Calculated properties

At the r²SCAN level, InTi₂B₂ (space group P6̄m2) shows a volume of 12.9 Å³/atom.
At the r²SCAN level, PtGeS (space group Pca2₁) shows a volume of 17.1 Å³/atom.
At the r2SCAN+D4 level, Ge₂Te₃I₄ (space group R3̄m) shows a hole mass in the lightest direction of 0.59 mₑ, a holes' distance to the next band at their edge of 0.61 eV and a mean electron mass within the layers of 0.16 mₑ.
At the HSE level, ScAuBeSe₃ (space group P3̄m1) shows a theoretical band gap of 1.47 eV.